DFT results

Calculations on W2Re in Cmmm with AM05 yield a calculated E_gap of 0.00 eV.